LuIrAl (P-62m), -2.4% biaxial strain in the (0001) plane by PET-OMAD-S (machine-learned potential) -> lowest optical phonon frequency at Γ (imaginary shown as negative) 82.10 cm^-1
C22H15I2O6P (P1) by LDA -> theoretical VBM–CBM gap 2.53 eV